Formula  Case  Method  Remark  E$_{seg}$ at the most stable site, relative to a bulk NiSi interstitial site (negative = bound) [eV]
N interstitial solute at the (111) TB in MnP-type NiSi  one solute atom per 1.14 nm²  DFT-PBEsol  not checked against measurements  -1.20
interstitial H at the coincidence interface of Pnma NiSi(010) with Ta-terminated WC-type TaN(0001)  one solute atom per 1.42 nm², matched at 5:19 surface cells, rotated by 7.4°, TaN strained by 3.5% and -3%  DFT-PBEsol  not checked against measurements; an idealized interface, with no sites tried inside the TaN  -1.21